First-principles data

Rb2HfIBr5 (I4mm, No. 107) by r²SCAN -> cell parameter a 7.674 Å, cell length c 11.11 Å, density ρ 4.447 g/cm^3, ⟨dNN⟩ 2.911 Å, distance from iodine to the closest atom in its first coordination shell 2.872 Å, distance from iodine to the furthest atom in its first coordination sphere 2.872 Å
wurtzite Si0.5Ge0.5, +1.2% biaxial strain in the (0001) plane by r²SCAN -> cell parameter a 3.950 Å, cell length c 6.434 Å, density ρ 3.847 g/cm^3, ⟨dNN⟩ 2.417 Å, distance from germanium to the closest atom in its first coordination shell 2.417 Å, distance from germanium to the furthest atom in its first coordination sphere 2.417 Å